Formula; Space group; Case; Theory; γ_surf [J/m^2]
IrBa₂O₆; No. 186; (101̄0) face, terminated by half a layer of Ba, with O beneath; r²SCAN; 0.62
MoYC₂; No. 62; (101) face, Y-terminated, with C and Y beneath; r²SCAN; 1.64
ZrIr2; Fd-3m; (311) surface, ending in half a plane of Ir over Zr; r²SCAN; 2.21
ScInP₂O₈; No. 119; (100) face, terminated by 2 O, with ScInP₂O₄ beneath; r²SCAN; 0.70